Crystal & Space group & System & Functional & Remark & Result \\
\hline
Al$_{2}$Si$_{2}$O$_{7}$ & C2/c, No. 15 & Si antisite on the Al site & HSE06 & - & transition level above valence band (-2/-3) 6.83 eV; transition level below conduction band (-2/-3) 0.36 eV \\
(110)-oriented fluorite PuO$_{2}$ surface & - & top layer PuO$_{2}$, then PuO$_{2}$ & r2SCAN & - & moment within spheres of topmost atoms (Pu) 3.53 μB \\
La$_{2}$MoO$_{6}$ & I4$_{1}$/acd, No. 142 & substitutional F impurity at the O site, crystallographic site 16e at (0.24, 0, 0.25), synthesis conditions most favoring the defect & r²SCAN with HSE06 band edges & further charges may be stable & formation energy with Fermi level in mid gap -0.94 eV \\
(10-110)-oriented TeSe$_{2}$ surface & R-3m, No. 166 & top layer Se, then Te, from the bulk band edges & HSE06 & - & electron affinity 5.05 eV \\
TbCo2Si2 & I4/mmm & (001) surface, ending in half a plane of Tb over Si & r2SCAN & - & tensile surface stress averaged over directions 1.0 N/m \\
K2Nd(NO3)5·2H2O & Fdd2 & (110) surface, ending in O (out of O3H) over O, NO (out of NO2), half a plane of N, O (out of NO2), OH, O2H, K, NO2, O2H (out of O3H) and O2H & r2SCAN & - & outer atoms move out from slab middle (O) -0.80 Å \\
4H-SiC & - & substitutional N impurity at the C site neighboring a substitutional N impurity at the C site & HSE06 & - & binding energy (positive if they attract) (N_C(+1) + N_C(+1) → N_C–N_C(+2)) -0.48 eV; binding energy (positive if they attract) (N_C(+1) + N_C(+1) + 2 e⁻ → N_C–N_C(0)) 0.15 eV \\
(11-20)-oriented Ho$_{7}$PtI$_{12}$ surface & R-3, No. 148 & top layer I, then I, from the bulk band edges & HSE06 & 4f levels left out & ionization energy 3.81 eV \\
(10-10)-oriented ScCuGe surface & P-62m, No. 189 & top layer half a plane of Cu, then ScCuGe & r2SCAN & - & work function 4.01 eV \\
SrLuCuS$_{3}$ & Cmcm, No. 63 & Cu antisite on the Lu site & HSE06 & further charges may be stable & transition level above valence band (-1/-2) 0.67 eV; transition level below conduction band (-1/-2) 1.60 eV \\
GaVO4 & Cmcm & Ga on V's site & r²SCAN with HSE06 band edges & - & transition level above valence band (-1/-2) 2.47 eV; transition level below conduction band (-1/-2) 2.30 eV \\
(110)-oriented olivine Mn$_{2}$GeS$_{4}$ surface & - & top layer 2 S, then GeS$_{2}$, from the bulk band edges & r2SCAN & - & ionization energy 5.58 eV \\